Calculated properties

amorphous InGaZnO4 of low density (4.75 g/cm³), In atom (neighbours O at 2.06, 2.08 and 2.14 Å; H at 1.71 Å; nearest metal Zn at 3.16 Å; 1.71 Å from the defect) at interstitial H (charge -1; as H on metal; nearest metals In at 1.7 Å, Zn at 2.8 Å, Ga at 3.6 Å and Ga at 3.8 Å)
functional: LAK on r2SCAN geometries
remark: such values missed their lab check, which had only other elements; a learned potential made the glass; usually not the lowest form at this charge
¹¹⁵In quadrupolar coupling constant C_Q: -418 MHz
quadrupole asymmetry parameter η: 0.40

an interstitial O2 molecule in amorphous In-Ga-Zn oxide (In:Ga:Zn = 4:1:1), at a site beside a void where it rests at charge 0 as a triplet O2 molecule, with O bonded to In at 2.49 Å, and O bonded to no metal, Fermi level at the conduction band minimum, against O2 gas
functional: DD-PBE0
remark: a learned potential made the glass; not checked against measurements, and a related check on crystals missed; without dispersion; one site in one model; includes a lasting rearrangement of the glass
charged-state formation energy (q = -1): 0.52 eV

the reaction Mo(OH)Cl4* + H* → MoCl4* + H2O* on Mo(321)
functional: RPBE//rev-vdW-DF2
remark: only an estimate, as no saddle converged; the top lies below the separated reactants or products
ΔE‡ from the separately adsorbed reactants: 0.45 eV

Si$_{2}$H$_{6}$ oxidative addition at the iridium center of Ir(acac)(CO)$_{2}$ yielding Ir(SiH$_{3}$)$_{2}$(acac)(CO)$_{2}$ in the gas phase, acac: acetylacetonate
functional: transition-state theory with Eckart tunneling on PW6B95-D3(BJ)//ωB97X-D3(BJ)
remark: the same calculation in ωB97M-V missed its lab check on rates; may be far slower at low pressure
decadic logarithm of the reaction rate constant in cm³ per molecule per second at 100 °C in the high-pressure limit: -25.4
decadic logarithm of the reaction rate constant in cm³ per molecule per second at 200 °C in the high-pressure limit: -23.2
decadic logarithm of the reaction rate constant in cm³ per molecule per second at 300 °C in the high-pressure limit: -21.7
decadic logarithm of the reaction rate constant in cm³ per molecule per second at 400 °C in the high-pressure limit: -20.6

atomic H adsorbed on hydroxylated bixbyite In2O3(111), with 3.4 bridging OH per nm², coverage 0.56 per nm²
functional: r2SCAN+rVV10
remark: a self-trapped state could be lower; the gap nearly closes, so it's sensitive to the cell and method
E$_{c}$^nl contribution to E$_{ads}$: -0.04 eV
ΔZPVE upon adsorption: 0.31 eV
maximum adsorbate vibrational wavenumber (harmonic approximation): 3640 cm-1

Ir(CH$_{3}$C(CH$_{2}$)CH$_{3}$)(CO)$_{3}$* → Ir(CO)$_{3}$* + CH$_{3}$C(CH$_{2}$)CH$_{3}$* on the Al/Ir-terminated IrAl(110) surface
functional: RPBE//rev-vdW-DF2
remark: no saddle, and the path may rise further; the top lies below the separated reactants or products
energy of the highest point on the proposed path relative to the adsorbed reactant: -0.16 eV

N on O's site in amorphous In-Ga-Zn oxide (In:Ga:Zn = 1:4:1), at an O site originally bonded to Ga at 1.88 Å, Ga at 1.89 Å, Ga at 2.00 Å
functional: HISS
remark: a learned potential made the glass; not checked against measurements, and a related check on crystals missed; a single hole may be bound too weakly; one site in one model; may include the glass's own relaxation; includes a lasting rearrangement of the glass
effective correlation energy U_eff: -0.15 eV

the gas-phase reaction Si(OH)4 → Si(OH)3 + OH
functional: a collision-limit estimate on CCSD(T)//PBE0-D3(BJ)
remark: not checked against measurements
log10 of the upper limit to the high-pressure-limit rate constant (s⁻¹) at 200 °C: -44.7
log10 of the upper limit to the high-pressure-limit rate constant (s⁻¹) at 300 °C: -33.6
log10 of the upper limit to the high-pressure-limit rate constant (s⁻¹) at 400 °C: -25.9

gallium arsenide (GaAs), Cd replacing Ga, charge -1, no free-carrier scattering, 1e20 defects/cm³, 300 K, relaxation-time approximation
functional: HSE06 (partly with r2SCAN force constants) + T-matrix and Boltzmann transport
remark: the same calculation in r2SCAN missed its lab check on dopants that give free carriers; the defect's scattering is probably a little low
upper cutoff frequency for 50% of the cumulative phonon thermal conductivity: 1.5 THz
phonon MFP at 50% thermal conductivity accumulation: 150 nm

bare Cu(111), reaction MeSO3H → CH3O3S* + H* (by C-H scission; MeSO3H = methanesulfonic acid), 0.88 nm² cell
functional: rev-vdW-DF2//r2SCAN+rVV10
remark: r2SCAN+rVV10 missed its lab check on barriers
E$_{a}$ from the adsorbed state: 1.52 eV
E$_{TS}$ relative to the separated reactants: 1.02 eV

interstitial O at the Σ5(310)[001] STGB in CsCl-type RuAl, 1.18 solute atoms per nm²
functional: r2SCAN + Landauer transport
remark: this method missed its lab check on pure metals' clean boundaries; may not be converged
ΔRA relative to the clean boundary: 0.31 fΩ m²
area-normalized resistance: 2.70 fΩ m²
average electron reflection coefficient: 77.9 %
specific Landauer conductance (per unit area): 0.2890 ×10¹⁵ S/m²

gas-phase reaction Ru(cyclo[CHCHCHCHN])(EtCp) + Si(NH2)4 → Ru(EtCp)(NH2) + Si(NH2)3(cyclo[NCHCHCHCH]), second reactant: a molecular model of an amino group; surface modeled: silicon nitride
functional: PBE0-D3(BJ)//ωB97X-D3(BJ)
remark: not checked against measurements
enthalpy of reaction at 298 K: 188.4 kJ/mol